Simulation summary

formula	space group	system	experiment	theory	remark	work function [eV]
Mo$_{3}$IrPt$_{2}$	P2/m	(100) surface, 4.9 Å film	-	LDA	-	5.3
Sc$_{3}$RuPt$_{2}$	-	film, in (10-10) orientation,, about 12 Å thick ({211} on the underlying cubic axes)	-	GGA-PBEsol	-	3.6
CrRh	P4/mmm	(110) surface, 7.4 Å film	-	HSE	-	4.5
Sc$_{4}$Bi$_{2}$O	I4/mmm	(100) surface, 10.7 Å film	-	HSE	-	3.3
HfSbTe$_{4}$	C2/m	two-dimensional crystal, 2 layers	-	LDA	-	5.3
TaNb2	I4/mmm	(001) surface, 9.8 Å film	-	r2SCAN+SOC	-	3.6
AuCuZn$_{2}$	Pmmn	(100) surface, 4.4 Å film	-	GGA-PBEsol	-	4.7
HfMnIrRh	F-43m	(110) surface, 4.4 Å film	-	PBEsol+SOC	-	4.2
LiNbOsSn	F-43m	(110) surface, 8.9 Å film	-	HSE	-	3.9
Ba$_{2}$Pd$_{6}$AlSb	R-3m	(11-20) surface, 10.3 Å film	-	GGA-PBEsol	doubtful: the cell's symmetry or starting geometry may have kept it from a lower structure	4.1
Sc$_{2}$Co$_{3}$Al	-	film, in (10-10) orientation,, about 9 Å thick (on the ordered crystal's own axes), with Ir for the outermost Co	-	LDA	doubtful	3.3
V$_{4}$Cr$_{3}$	Cm	(010) surface, 5.8 Å film	-	r2SCAN+rVV10	-	4.1
BaNiGe2	R-3m	(11-20) surface, 4.1 Å film	-	GGA-PBEsol	-	3.2
AgCu$_{7}$	I4/mmm	(100) surface, 3.7 Å film	-	HSE	-	4.4
IrGe	Pnma	(110) surface, 6.0 Å film	-	r²SCAN	-	4.8
RhPt$_{2}$Ga$_{2}$	P-3m1	(0001) surface, 10.4 Å film	-	mTASK	doubtful	4.5
SrCu$_{2}$As$_{2}$	-	film, in (100) orientation,, about 11 Å thick (on the ordered crystal's own axes), with Pd for the outermost Cu	-	HISS	-	4.4
Sn2GeSi	P-3m1	(10-10) surface, 14.6 Å film, hydrogen-capped	-	GGA-PBEsol	-	4.2
HfZr2N	Immm	(010) surface, 4.4 Å film	-	HSE	-	3.2
Ag$_{9}$Cu	P4/m	(110) surface, 9.0 Å film	-	LDA	doubtful: the cell, or its vacuum, may be too small for this result	4.4
Cu$_{2}$P	Fm-3m	(111) surface, 6.2 Å film	-	r2SCAN+D3(BJ)	-	5.1
Li2NbVSe4	P-6m2	(11-20) surface, 3.4 Å film	-	GGA-PBEsol	-	4.8
Cu5Al	-	(10-10) film, about 8 Å thick ({11-20} on the underlying hexagonal axes)	-	GGA-PBEsol	-	4.6
MgNd$_{2}$Ni$_{2}$	P4/mbm	(100) surface, 3.7 Å film	-	LDA+U	-	2.7
bcc chromium metal	-	(311) surface, 8.9 Å film	Cr (Im-3m): work function 4.6 eV (clean surface)	HLE17	-	4.2
LaPdPb	P-62m	(10-10) surface, 6.7 Å film	-	r²SCAN	-	2.9
C54-titanium disilicide	-	(110) surface, 8.2 Å film	TiSi2 (Fddd): work function 4 eV	HSE	-	3.9
Mn2Fe	C2/m	(100) surface, 17.3 Å film	-	HISS	-	4.3
Ca$_{3}$Pd$_{2}$Sn$_{3}$	C2/m	(010) surface, 9.2 Å film	-	BEEF-vdW	doubtful: the cells may differ in a second way, such as a distortion that only some of them made, so their differences needn't come from the stated change	3.3
CrAl12	-	(001) film, about 8 Å thick, with Ga for the outermost Al	-	GGA-PBEsol	-	4.2
Pt4NiCu4	-	(001) film, about 7 Å thick (on the ordered crystal's own axes), with Li for the outermost Cu	-	WC	-	4.0
PdNi$_{6}$	R-3m	(11-20) surface, 3.8 Å film	-	LDA	-	4.7